Computed values

Compound & Symmetry & Case & Theory & Remark & Result \\
\hline
4H-SiC & P63mc & O on C's site, 4H polytype, hexagonal (h) C site, charge +2, no free-carrier scattering, 1e20 defects/cm³ & HSE06 (partly with r2SCAN force constants) + T-matrix and Boltzmann transport & the same calculation in r2SCAN missed its lab check on dopants that give free carriers; the defect's scattering is probably a little low & mean phonon-defect scattering rate τ⁻¹ at a frequency of 2 THz 0.15 ns⁻¹; mean phonon-defect scattering rate τ⁻¹ at a frequency of 3 THz 1.0 ns⁻¹; mean phonon-defect scattering rate τ⁻¹ at a frequency of 4 THz 5.4 ns⁻¹; mean phonon-defect scattering rate τ⁻¹ at a frequency of 6 THz 200 ns⁻¹; mean phonon-defect scattering rate τ⁻¹ at a frequency of 8 THz 51 ns⁻¹; mean phonon-defect scattering rate τ⁻¹ at a frequency of 12 THz 63 ns⁻¹ \\
aqueous deprotonation reaction [Ag(NH3)(H2O)]⁺ → [Ag(NH3)(OH)] + H⁺ & - & - & ωB97M-V/SMD//B3LYP-D4 with 12 explicit outer waters & this method missed its lab check; the method's mean absolute error on like measurements is 1.6 log units & negative base-10 logarithm of the acid dissociation constant at 25 °C 7.8; standard free energy of reaction (ΔG°_r, 25 °C) 44.5 kJ mol⁻¹ \\
tetragonal (P42/nmc) phase of ZrO2 doped with Sc on 6.25% of cation sites, with 1.56% of the O sites vacant for charge compensation & - & clamped to the polar phase's (001) plane at -2% biaxial strain, in its own lowest orientation, one quasi-random Zr30Sc2O63 cell & r2SCAN+rVV10 & not checked against measurements & shortest lattice parameter of the pseudocubic cell 4.959 angstrom; middle pseudocubic lattice parameter 5.114 angstrom; max(a_pc, b_pc, c_pc) 5.155 angstrom \\
gas-phase reaction SiH3(SH) → SiH3 + SH & - & - & a collision-limit estimate on r2SCAN-D4//PBE0-D3(BJ) & not checked against measurements & log10 k_∞ (s⁻¹), upper bound, 200 °C -21.5; log10 k_∞ (s⁻¹), upper bound, 300 °C -14.7; log10 k_∞ (s⁻¹), upper bound, 400 °C -10.0 \\